First-principles data

formula	space group	system	theory	remark	result
Al2As2InP	P3m1	neutral phosphorus on the arsenic site (P_As) (next to 3 Al and 1 In), supercell of 54 atoms	r²SCAN	-	calculated largest gap near EF 1.819 eV; calculated occupied-unoccupied gap 1.819 eV
rhombohedral GeSe	R3m	neutral Ge vacancy, 32-atom cell, Ge-rich	LDA	-	formation energy 0.8 eV
tin germanide Sn3Ge5	P3m1	neutral vacancy on the tin sublattice (V_Sn) (site 1 of 3), supercell of 32 atoms	GGA-PBE	doubtful	net spin magnetic moment per cell 0.199 μB; highest spin magnetic moment among all atomic sites 0.011 μB
tantalum niobium carbide Ta2NbC3	Immm	(010) facet, 4.4 Å thick film	GGA-PBEsol	-	calculated Eg 0.0 eV
Sn-Cu compound SnCu	-	(10-10)-oriented film, around 7 angstroms thick, outermost tin swapped out for gold	GGA-PBEsol	doubtful	geometric thickness (center to center of the outermost atoms) 4.877 angstrom
WMoSe3Te	P3m1	neutral Li interstitial, 24-atom cell, from the pure elements	PET-OMat-S (machine-learned potential)	doubtful: it includes the strain energy of another functional's geometry	formation energy -0.3 eV
indium gallium aluminum nitride InGa4AlN6	Cm	(010) facet, 4.9 Å thick film	LDA	-	calculated minimum vertical band gap 1.241 eV
In2AlPSb2	Imm2	-	GGA-PBE	-	calculated minimum vertical band gap 0.171 eV
Co2GeSi	P21	-	r²SCAN	-	ΔHf -0.3 eV per atom
Mo2S3Se	Pm	ultrathin sheet, 2-layer slab	rev-vdW-DF2	-	mh* (harmonic average over directions) 1.211 m_e
NaCl-type AsSn	-	neutral vacancy on the tin sublattice (V_Sn), in the arsenic-rich limit, using a cell of 32 atoms	PBE+D3(BJ)	-	formation energy 1.7 eV
ISSb	Pnma	neutral iodine on the sulfur site (I_S), supercell of 24 atoms	PBE+D3(BJ)	-	mean outward NN displacement Δr around the defect 0.227 angstrom; largest displacement of a host atom 0.398 angstrom